Q: What does r²SCAN+rVV10 give for SiGe2Sb3Te9 [Cm] (remark: doubtful: it includes the strain energy of another functional's geometry)?
A: The alloy formation enthalpy from the R3m parent compounds GeSbTe3 and SiSbTe3 is -4.4 meV atom⁻¹.